{"compound": "Ni₄Cu₅(101) surface", "space_group": "I4/mmm, tetragonal", "system": "9.5 Å thin film", "method": "PBEsol", "magnetic moment [μB per atom]": 0.12}
{"compound": "HfB", "space_group": "Cmcm, orthorhombic", "method": "TASK", "computed band gap [eV]": 0.00, "expt.": "HfB (phase not stated): band gap = 0 eV (a metal, no gap)"}
{"compound": "YNi₂Ge", "system": "(101̄0)-oriented film, thickness ≈ 10 Å, indices referred to the ordered cell, Au substituted for the outermost Ni", "method": "LDA", "density of states within about 0.2 eV of the Fermi level [states/eV per atom]": 0.664}
{"compound": "Zr3Mn2Au", "space_group": "P4/mmm", "system": "neutral Mn-on-Zr antisite (13-fold site), 24-atom cell", "method": "PBEsol", "density of states within about 0.4 eV of the Fermi level [states/eV per atom]": 0.920, "spin polarisation near the Fermi level [%]": 7.31, "net spin moment of the cell [μB]": 3.008, "largest spin moment on one atom [μB]": 3.348}
{"compound": "In₄Al₃As₄Sb₃", "space_group": "R3m, rhombohedral", "method": "r2SCAN", "lattice constant a [Å]": 4.328, "lattice constant c [Å]": 74.58}
{"compound": "La₃Ni₇Cu₂(100) surface", "space_group": "C2/m, monoclinic", "system": "4.1 Å thin film", "method": "HISS", "computed band gap [eV]": 0.00}
{"compound": "Sn₃Si₃CGe₅", "space_group": "Cm, monoclinic", "system": "neutral missing Ge atom (site 2 of 5), periodic cell with 36 atoms", "method": "r2SCAN", "density of states within about 0.4 eV of the Fermi level [states/eV per atom]": 0.161}
{"compound": "CaLaAuSn", "space_group": "F4̄3m, cubic", "system": "neutral Au-on-La antisite defect, periodic cell with 32 atoms", "method": "r²SCAN+SOC", "computed gap between filled and empty levels [eV]": 0.000}
{"compound": "Ti₃InN₂", "space_group": "P6₃/mmc, hexagonal", "system": "neutral Ti interstitial, 48 atoms per supercell, pure elements as reference", "method": "r2SCAN", "remark": "doubtful", "formation energy [eV]": 6.24}
{"compound": "BaSnS₃(010) surface", "space_group": "Pnma, orthorhombic", "system": "3.9 Å thin film", "method": "r2SCAN", "ionization energy [eV]": 6.60}
{"compound": "Ti6Al2P", "space_group": "P-62m", "system": "neutral Ti vacancy (13-fold site), 54-atom cell", "method": "HSE06", "density of states within about 0.4 eV of the Fermi level [states/eV per atom]": 0.568}
{"compound": "GaSn₂As", "space_group": "I4̄2d, tetragonal", "method": "SevenNet-l3i5 (machine-learned potential)", "elastic constant C44 [GPa]": 7.12, "highest zone-centre vibration of the computed cell [cm⁻¹]": 222.7, "Poisson's ratio (Hill average)": 0.414, "Vickers hardness (empirical estimate) [GPa]": 1.034, "longitudinal speed of sound in a polycrystal [km/s]": 2.964, "transverse speed of sound in a polycrystal [km/s]": 1.138}
{"compound": "α-ZrNCl", "space_group": "Pmmn, orthorhombic", "system": "isolated sheet, number of layers: 2", "method": "r²SCAN+D3(BJ)", "electron affinity [eV]": 4.50}
{"compound": "Zr4Ru5Ga", "space_group": "P4/mmm", "system": "neutral Ga vacancy, 40-atom cell", "method": "r2SCAN", "mean outward shift of the defect site's first shell of neighbours [Å]": -0.010, "largest shift of a host atom [Å]": 0.107}
{"compound": "Ta₃WIr₄", "space_group": "Pmmm, orthorhombic", "system": "Pt substitutional on Ir (next to 4 Ir, 6 Ta and 2 W), sublattice concentration 1/16", "method": "BEEF-vdW", "remark": "doubtful: it includes the strain energy of another functional's geometry", "substitution energy [eV]": -0.05}
{"compound": "C15 TaV₂", "space_group": "Fd3̄m, cubic", "system": "Bi substitutional on Ta, with 12.5% bismuth", "method": "MS1", "density of states within about 0.4 eV of the Fermi level [states/eV per atom]": 1.126}
{"compound": "Sr₂CuF₆", "space_group": "Cmce, orthorhombic", "method": "HSE06", "computed gap between filled and empty levels [eV]": 5.543, "largest spin moment on one atom [μB]": 0.821}
{"compound": "HfZrSn2S8", "system": "(100) film, about 12 Å thick", "method": "PBEsol", "lattice constant a [Å]": 8.048, "lattice constant b [Å]": 8.317, "mean distance to the nearest neighbour [Å]": 2.450, "height between the outermost atoms [Å]": 11.60}
{"compound": "TaNb2Fe8Al", "space_group": "P3m1", "system": "neutral Nb vacancy (next to 1 Al, 12 Fe and 3 Ta), 36-atom cell, from the pure elements", "method": "PET-OMat-S (machine-learned potential)", "formation energy [eV]": 2.94}
{"compound": "hcp Ag", "system": "substitutional Li, sublattice concentration 1/36", "method": "rev-vdW-DF2", "remark": "doubtful: it includes the strain energy of another functional's geometry", "substitution energy [eV]": -0.52}
{"compound": "BaLa2Ru6Sb6", "space_group": "Fmmm", "method": "r2SCAN", "mean distance from La to its 16 nearest neighbours [Å]": 3.551}
{"compound": "Sn2SiGeO8", "space_group": "I-4m2", "method": "WC", "computed band gap [eV]": 1.80}
{"compound": "Y₆C₂N", "space_group": "C2/m, monoclinic", "system": "neutral missing Y atom (next to 3 C), periodic cell with 36 atoms", "method": "r2SCAN", "mean outward shift of the defect site's first shell of neighbours [Å]": 0.267, "largest shift of a host atom [Å]": 0.298}
{"compound": "Zr₂Al₂Si₂C₅", "space_group": "R3̄m, rhombohedral", "system": "O substitutional on C (4-fold site), sublattice concentration 1/15", "method": "MS-PBEl", "density of states within about 0.4 eV of the Fermi level [states/eV per atom]": 0.153}
{"compound": "ScPdNiGa", "space_group": "F4̄3m, cubic", "method": "PBEsol", "lowest optical phonon at the zone centre (negative if imaginary) [cm⁻¹]": 109.5}
{"compound": "ZnGa₂S₄", "space_group": "P4̄2m, tetragonal", "system": "As substitutional on S, sublattice concentration 1/16", "method": "PBEsol", "substitution energy [eV]": 2.06}
{"compound": "SrCa₈Bi₆", "space_group": "R3̄, rhombohedral", "method": "PET-OMAD-S (machine-learned potential)", "bulk modulus [GPa]": 28}
{"compound": "Hf₂WAlGa₂", "space_group": "C2/m, monoclinic", "method": "HSE06", "density of states within about 0.4 eV of the Fermi level [states/eV per atom]": 0.417, "shear modulus (Hill average) [GPa]": 97.86, "Young's modulus (Hill average) [GPa]": 243.0, "highest zone-centre vibration of the computed cell [cm⁻¹]": 418.8, "energy of mixing from Hf2WAl3 and Hf2WGa3 in the R-3m structure [meV/atom]": -8.156, "Poisson's ratio (Hill average)": 0.241}
{"compound": "Sc4RhAu2Ag", "space_group": "R-3m", "method": "HSE06", "density of states within about 0.2 eV of the Fermi level [states/eV per atom]": 0.507}
{"compound": "Pt₈Ge(100) surface", "space_group": "I4/mmm, tetragonal", "system": "16.5 Å thin film", "method": "SCAN+rVV10", "density of states within about 0.2 eV of the Fermi level [states/eV per atom]": 0.940}
{"compound": "HfTaSi₂C₄(112̄0) surface", "space_group": "P3m1, trigonal", "system": "6.5 Å thin film", "method": "PBEsol", "electron affinity [eV]": 3.40}
{"compound": "Sc₂MnGe₂", "space_group": "P4/mbm, tetragonal", "method": "PBEsol", "remark": "not the ground state", "transverse speed of sound in a polycrystal [km/s]": 3.641, "elastic Debye temperature [K]": 464.9}